Computed values

Task: estimate the GGA-PBEsol result for In5Sn in R32 (+1% biaxial strain in the (0001) plane) (remark: doubtful: the k-mesh, or the interpolation on it, may be too coarse).
Answer: DOS near E$_{F}$ (about ±0.2 eV) 0.489 states/eV per atom

Task: estimate the r²SCAN+rVV10 result for dyscrasite (Ag$_{3}$Sb) in Pmm2 (+2% uniaxial strain along [001]).
Answer: DOS near E$_{F}$ (about ±0.2 eV) 0.271 states/eV per atom, ⟨v$_{F}$⟩ 9.508 10⁵ m/s and uniaxial stress (tension positive) 0.897 GPa

Q: What does TPSS give for orthorhombic Fe$_{3}$Pd$_{2}$ in Fmmm (on the lattice of Fe3Co2)?
A: The DOS near E$_{F}$ (about ±0.2 eV) is 0.890 states/eV per atom, the spin polarization near E$_{F}$ is 6.58 % and the largest local magnetic moment (spin contribution) is 2.344 μ_B.

Task: estimate the GGA-PBEsol result for an ultrathin sheet of HfTaSe$_{4}$ (-1% uniaxial strain in its plane, at right angles to a shortest lattice vector).
Answer: DOS near E$_{F}$ (about ±0.2 eV) 0.370 states/eV per atom

Q: What does LDA give for monoclinic HfSnSe$_{2}$Te$_{2}$ in Pm (+2.4% biaxial strain in the (100) plane)?
A: The DOS near E$_{F}$ (about ±0.2 eV) is 0.337 states/eV per atom.

Task: estimate the GGA-PBE result for cubic RuCo$_{3}$ in Pm$\bar{3}$m.
Answer: DOS near E$_{F}$ (about ±0.2 eV) 1.583 states/eV per atom, ⟨v$_{F}$⟩ 2.713 10⁵ m/s, spin polarization near E$_{F}$ -6.02 %, G$_{VRH}$ 119.7 GPa, modulus of elasticity (Hill average) 301.9 GPa and elastic modulus C$_{11}$ 307.7 GPa

Q: What does PW91 give for an ultrathin sheet of NbMoS$_{3}$Se (+1% biaxial strain in its plane)?
A: The DOS near E$_{F}$ (about ±0.2 eV) is 0.547 states/eV per atom.

Task: estimate the GGA-PBE result for TaNbCN in Cm (-1.2% uniaxial strain along [100]).
Answer: DOS near E$_{F}$ (about ±0.2 eV) 0.518 states/eV per atom, ⟨v$_{F}$⟩ 3.382 10⁵ m/s, elastic strain energy 2.239 meV atom⁻¹ and uniaxial stress (tension positive) -5.256 GPa

Task: estimate the GGA-PBE result for tetragonal NbAg in P4/nmm (+0.5% biaxial strain in the (001) plane).
Answer: DOS near E$_{F}$ (about ±0.2 eV) 0.790 states/eV per atom and ⟨v$_{F}$⟩ 3.999 10⁵ m/s

Q: What does PW91 give for rhombohedral FeCo$_{2}$Ni$_{4}$ in R$\bar{3}$m?
A: The DOS near E$_{F}$ (about ±0.2 eV) is 1.077 states/eV per atom, the spin polarization near E$_{F}$ is -66.80 % and the largest local magnetic moment (spin contribution) is 2.424 μ_B.

Q: What does GGA-PBEsol give for ScCd in Pm-3m (on the lattice of AuCd)?
A: The DOS near E$_{F}$ (about ±0.2 eV) is 1.209 states/eV per atom and the ⟨v$_{F}$⟩ is 2.809 10⁵ m/s.

Q: What does GGA-PBE give for monoclinic Mo$_{5}$Ag in P2/m (-1% uniaxial strain along [001])?
A: The DOS near E$_{F}$ (about ±0.2 eV) is 0.635 states/eV per atom, the elastic strain energy is 0.830 meV atom⁻¹ and the uniaxial stress (tension positive) is -1.591 GPa.